Simulation summary

1. orthorhombic ordered Au2Sn0.5Ge0.5Sb (Imma), Imma ordering, 62% unlike pairs: mBEEF (remark: doubtful: it includes the strain energy of another functional's geometry) E_f -0.13 eV per atom
2. monoclinic ordered PbS0.625Se0.375 (C2/m), C2/m ordering, 46% unlike pairs: PET-OMat-S (machine-learned potential) E_f -0.55 eV per atom
3. rhombohedral BiCsS2 (R3m): LDA E_f -0.90 eV per atom
4. orthorhombic NbO4Ru (Cmmm): PBEsol E_f -1.92 eV per atom
5. monoclinic BiCo2In2Ni2Sb (Pm): PBEsol E_f -0.03 eV per atom
6. cubic AgS4Zn2 (Fd-3m): HSE06 (remark: doubtful: it includes the strain energy of another functional's geometry) E_f 0.03 eV per atom
7. Pt3Al5 (Cmmm): LDA (remark: doubtful: it includes the strain energy of another functional's geometry) E_f -0.75 eV per atom
8. Pb2CoNbO6 (Fm-3m): mBEEF E_f -1.81 eV per atom
9. Re5Si (Cmmm): PBEsol E_f 0.12 eV per atom
10. SrRuSe3 (Pnma): r²SCAN E_f -0.87 eV per atom
11. Zn4Sn2SeTe5 (P3m1): MACE-MPA-0 (machine-learned potential) E_f -0.26 eV per atom
12. Sr3As2 (R-3c): PET-OMat-S (machine-learned potential) E_f -1.09 eV per atom; vs experiment: Sr3As2 (phase not stated): formation enthalpy = -147.3 kcal/mol (298 K)
13. rhombohedral Re3Te8V (R-3m): MACE-MPA-0 (machine-learned potential) (remark: doubtful: it includes the strain energy of another functional's geometry) E_f 0.09 eV per atom
14. orthorhombic ordered Ta2.5Nb2.5Mn (Pmm2), Pmm2 ordering, 34% unlike pairs: optB88-vdW (remark: doubtful: it includes the strain energy of another functional's geometry) E_f -0.02 eV per atom
15. rhombohedral zirconium diselenide (R-3m): rev-vdW-DF2 E_f -1.35 eV per atom
16. tetragonal BaMn2Sn2 (I4/mmm): PET-OMat-S (machine-learned potential) E_f -0.15 eV per atom
17. tetragonal tin ditelluride (I4/mcm): WC (remark: doubtful: it includes the strain energy of another functional's geometry) E_f -0.12 eV per atom
18. monoclinic Al2HfTi2Zn2 (C2/m): r2SCAN-L (remark: doubtful: it includes the strain energy of another functional's geometry) E_f -0.32 eV per atom
19. tetragonal Co2GaNb2Sb (I-42d): TM (remark: doubtful: it includes the strain energy of another functional's geometry) E_f -0.43 eV per atom
20. D0a Cu3Ti: MACE-MPA-0 (machine-learned potential) E_f -0.10 eV per atom
21. cubic AsCoPd (F-43m): r2SCAN+rVV10 (remark: doubtful: it includes the strain energy of another functional's geometry) E_f -0.07 eV per atom
22. monoclinic Ca2In4LaSi4Y (C2/m): SOGGA11 (remark: doubtful: it includes the strain energy of another functional's geometry) E_f -0.40 eV per atom
23. hexagonal InLiO2 (P6_3/mmc): HSE06 E_f -1.71 eV per atom
24. tetragonal Co2CuNi (I-4m2): PET-OMat-S (machine-learned potential) E_f 0.09 eV per atom